Computed values

When a neutral Cd self-interstitial in Cd2Zn4SeTe5 [No. 156] (relative to the pure elements, supercell of 36 atoms) is calculated with GGA-PBEsol, the formation enthalpy is 1.98 eV.
We ran BEEF-vdW on a neutral missing Te atom (site 2 of 2) in Ta2WSe4Te2 [No. 156] (relative to the pure elements, supercell of 36 atoms) (remark: doubtful: it includes the strain energy of another functional's geometry) and found that its formation enthalpy is 1.95 eV.
We ran r²SCAN on a neutral missing O atom (next to 1 Hf and 2 Ti) in Hf2TiGeO8 [No. 10] (relative to the pure elements, supercell of 24 atoms) and found that its formation enthalpy is 6.11 eV.
We ran r2SCAN+D3(BJ) on neutral antisite Se on the S sublattice (next to 3 Ga) in ordered In0.5Ga0.5S0.25Se0.75 [No. 6] (relative to the pure elements, supercell of 32 atoms) and found that its formation enthalpy is 0.16 eV.
We ran HSE on neutral antisite Si on the Sn sublattice (site 1 of 2) in ordered Sn0.375Si0.625 [No. 115] (in the tin-rich limit, using a cell of 32 atoms) (remark: doubtful: it includes the strain energy of another functional's geometry) and found that its formation enthalpy is -0.42 eV.
When neutral antisite Bi on the Ga sublattice in BiGaSnTe [No. 160] (relative to the pure elements, supercell of 28 atoms) is calculated with vdW-DF-cx (remark: doubtful: it includes the strain energy of another functional's geometry), the formation enthalpy is 0.92 eV.
We ran r²SCAN on neutral antisite Ru on the Cu sublattice in RuNi2Cu [No. 187] (relative to the pure elements, supercell of 36 atoms) and found that its formation enthalpy is 0.70 eV.
We ran HSE on a neutral Se vacancy (site 3 of 3) in Cd7S4Se3 [R3m] (42-atom cell, from the pure elements) (remark: doubtful: it includes the strain energy of another functional's geometry) and found that its formation enthalpy is 2.67 eV.
We ran SG4 on a neutral C vacancy (next to 6 Hf) in Hf4MoC3N2 [R-3m] (30-atom cell, from the pure elements) (remark: doubtful: it includes the strain energy of another functional's geometry) and found that its formation enthalpy is 2.24 eV.
When a neutral Sb vacancy (4-fold site) in MgLaSb2 [P4/nmm] (32-atom cell, from the pure elements) is calculated with PET-OMat-S (machine-learned potential), the formation enthalpy is 2.31 eV.
We ran HSE on a neutral missing Bi atom in Sc6RuBi2 [No. 189] (relative to the pure elements, supercell of 27 atoms) (remark: doubtful: it includes the strain energy of another functional's geometry) and found that its formation enthalpy is 3.34 eV.
We ran r²SCAN on a neutral In vacancy (site 2 of 3) in ScInN2 [P4mm] (48-atom cell, from the pure elements) (remark: doubtful: a missing or small moment may come from starting with too little spin, or none) and found that its formation enthalpy is 4.91 eV.
We ran r²SCAN on a neutral O vacancy in BaIn2O4 [Fd-3m] (28-atom cell, from the pure elements) and found that its formation enthalpy is 4.14 eV.
We ran r²SCAN on a neutral missing N atom in Ti4AuSbN2 [No. 187] (relative to the pure elements, supercell of 32 atoms) and found that its formation enthalpy is 4.02 eV.
When a neutral missing In atom in Sc2InS4 [No. 141] (relative to the pure elements, supercell of 28 atoms) is calculated with mBEEF (remark: doubtful: it includes the strain energy of another functional's geometry), the formation enthalpy is -1.09 eV.
We ran HSE on a neutral missing O atom (site 2 of 2) in Mg2PbMnO6 [No. 146] (relative to the pure elements, supercell of 40 atoms) (remark: doubtful: it includes the strain energy of another functional's geometry) and found that its formation enthalpy is 1.84 eV.
We ran LDA on neutral antisite Sb on the Al sublattice (next to 1 As and 3 P) in ordered AlP0.25As0.25Sb0.5 [No. 160] (relative to the pure elements, supercell of 32 atoms) (remark: doubtful: it includes the strain energy of another functional's geometry) and found that its formation enthalpy is 1.95 eV.
When a neutral Hf-on-Te antisite (site 4 of 4) in Hf3TiSe4Te4 [P3m1] (36-atom cell, from the pure elements) is calculated with optB88-vdW (remark: doubtful: it includes the strain energy of another functional's geometry), the formation enthalpy is 3.46 eV.
When neutral antisite Al on the Ga sublattice (site 1 of 3) in Sr2ZnGa4Al3 [No. 115] (relative to the pure elements, supercell of 30 atoms) is calculated with WC (remark: doubtful: it includes the strain energy of another functional's geometry), the formation enthalpy is 0.26 eV.
We ran LDA on a neutral missing Te atom (next to 3 Bi and 3 Sb) in BiSb2Te3 [No. 164] (relative to the pure elements, supercell of 48 atoms) (remark: doubtful: it includes the strain energy of another functional's geometry) and found that its formation enthalpy is 2.23 eV.
When a neutral missing Ge atom (site 2 of 3) in ordered Sn0.5Ge0.5 [No. 2] (in the germanium-rich limit, using a cell of 24 atoms) is calculated with GGA-PBEsol, the formation enthalpy is 1.45 eV.
We ran HSE on a neutral S interstitial in Cd3Zn3SSe5 [P1] (24-atom cell, from the pure elements) and found that its formation enthalpy is 1.69 eV.
We ran r2SCAN+D3(BJ) on neutral antisite S on the Ti sublattice (site 2 of 2) in ordered Zr0.2Ti0.8S2 [No. 164] (relative to the pure elements, supercell of 45 atoms) and found that its formation enthalpy is 5.82 eV.
We ran PET-OMat-S (machine-learned potential) on a neutral Mg interstitial in Mg7Ga4 [P-6m2] (33-atom cell, Mg-rich) and found that its formation enthalpy is 0.40 eV.